rev-vdW-DF2 on r2SCAN+rVV10 geometries run on Cr adatom on a free-standing 1H-MoSe2 monolayer containing a single top-layer Se vacancy (remark: the same calculation in r2SCAN+rVV10 missed its lab check) finished: Eb at the lowest-energy site, relative to the free atom (positive = bound) = 2.91 eV, transition-state energy relative to the isolated atom, for passage through the sheet = -0.40 eV, most favourable site energy, adatom on the perfect sheet taken as zero = -1.77 eV, energy relative to an adatom on the pristine sheet at the transition state for passing through = 0.75 eV
r2SCAN-D4//PBE0-D3(BJ) run on gas-phase reaction TeCl(NHMe) → TeCl + NHMe (remark: not checked against measurements; spin-orbit coupling is treated only roughly) finished: BDE at 298 K = 200.0 kJ mol⁻¹
ωB97M-V//PBE0-D3(BJ) run on the gas-phase reaction ZrF3 → ZrF2 + F (remark: not checked against measurements; a ground state's spin is unsure) finished: BDE at 298 K = 673.9 kJ mol⁻¹, ΔGr at 298 K and 1 bar = 633 kJ mol⁻¹, ΔGr at 500 K and 1 bar = 605 kJ mol⁻¹, ΔGr at 700 K and 1 bar = 577 kJ mol⁻¹
B2GP-PLYP-D3(BJ)//ωB97X-D3(BJ) run on the gas-phase dissociative electron attachment e⁻ + CCl2I2 → CCl2I⁻ + I (remark: not checked against measurements) finished: thermodynamic threshold energy at 0 K = -0.48 eV